DFT results

CdAt2 [P-3m1, #164] by rVV10 → cell volume per atom 39.5 Å³/atom
TaNi6Tl [P4/mmm] by r2SCAN+rVV10 → mean density of states in a window of roughly ±0.2 eV centred on EF 0.195 states/eV per atom